non-crystalline In–Ga–Zn oxide with [In]:[Ga]:[Zn] = 3:1:1, 42 In atoms, quenched, defect-free, sample ID 5 / HSE06 on r2SCAN geometries (remark: such values missed their lab check, which had only other elements; a learned potential made the glass) / site-averaged absolute value of C_Q for ¹¹⁵In (all In sites): 217 MHz / magnitude of the ¹¹⁵In quadrupole coupling constant C_Q averaged over the 19 atoms with 5 O nearest neighbors: 224 MHz / magnitude of the ¹¹⁵In quadrupole coupling constant C_Q averaged over the 21 atoms with 6 O nearest neighbors: 207 MHz
amorphous oxide of In and Zn in the atomic ratio 2:1, 48 In atoms, quenched, defect-free, sample ID 6 / r²SCAN (remark: such values missed their lab check, which had only other elements; a learned potential made the glass) / site-averaged absolute value of C_Q for ¹¹⁵In (all In sites): 184 MHz / magnitude of the ¹¹⁵In quadrupole coupling constant C_Q averaged over the 18 atoms with 5 O nearest neighbors: 171 MHz / magnitude of the ¹¹⁵In quadrupole coupling constant C_Q averaged over the 28 atoms with 6 O nearest neighbors: 194 MHz
non-crystalline In–Ga–Zn oxide with [In]:[Ga]:[Zn] = 1:3:6, 7 In atoms, quenched, defect-free, sample ID 8 / r²SCAN (remark: such values missed their lab check, which had only other elements; a learned potential made the glass) / site-averaged absolute value of C_Q for ¹¹⁵In (all In sites): 219 MHz / magnitude of the ¹¹⁵In quadrupole coupling constant C_Q averaged over the 6 atoms with 5 O nearest neighbors: 224 MHz
amorphous In-Ga-Zn oxide (In:Ga:Zn = 1:4:1), 12 In atoms, defect-free, quenched sample 5 / HSE06 on r2SCAN geometries (remark: such values missed their lab check, which had only other elements; a learned potential made the glass) / site-averaged absolute value of C_Q for ¹¹⁵In (all In sites): 238 MHz / magnitude of the ¹¹⁵In quadrupole coupling constant C_Q averaged over the 7 atoms with 5 O nearest neighbors: 268 MHz / magnitude of the ¹¹⁵In quadrupole coupling constant C_Q averaged over the 4 atoms with 6 O nearest neighbors: 197 MHz